{"formula": "Y6Ni6AlGa2", "sg": "Immm", "xc": "BEEF-vdW", "remark": "doubtful: it includes the strain energy of another functional's geometry", "E_form [eV per atom]": -0.57}
{"formula": "Mg-Sc-Cu-Ni compound MgSc5Cu4Ni2", "sg": "Cm", "xc": "HSE06", "E_form [eV per atom]": -0.31}